First-principles data

Formula, System, Theory, Remark, Transition-state energy (relative to the separated reactants) [eV], Activation barrier (from the adsorbed state) [eV], "Shift of the transition-state energy by the inhibitor (inhibited less uninhibited surface, each at its best site) [eV]", Reaction energy (from the separated reactants to the adsorbed products) [eV], Reaction energy (from the separated reactants to the separated products) [eV]
amorphous SiO2 with 4.1 OH per nm², "reaction O-H* + MoOCl4 → O-MoOCl3* + HCl at a full inhibitor layer of acetic acid (bound by AcOH + OH* → C2H3O2* + H2O; 3.4 per nm²), less one molecule per cell,, 1.45 nm² cell", optB88-vdW//r²SCAN+rVV10, not checked against measurements; one patch of a glass that a learned potential made; the slab has a lower form, 0.06, 1.07, 0.48, -0.71, -0.39